First-principles data

compound; space group; case; functional; result
Sc2TeSe2; Immm; Br atom occupying a Se lattice site; HSE06 hybrid DFT; "(0/+) thermodynamic transition level above the valence band edge 1.32 eV; (0/+) thermodynamic transition level below the conduction band edge 0.02 eV"
ZnNi4O5; Immm; (011) facet, half a layer of Zn termination above O; r²SCAN+U; local magnetic moment of the topmost Ni atoms 1.64 Bohr magnetons